Computed values

According to r2SCAN, Sc3AlO (space group Pm-3m) (partner: Mg(0001)) has a W_adh with Mg(0001) (DFT, r²SCAN) of 1.93 J/m^2. At the r2SCAN level, Y3NiAl3Si2 (space group P-62m) (partner: Mg(0001), face: (1 1 1)) shows a W_adh with Mg(0001) (DFT, r²SCAN) of 1.62 J/m^2.